IrFe5 in C2/m / PET-OMat-S (machine-learned potential) / volume 11.7 Å^3/atom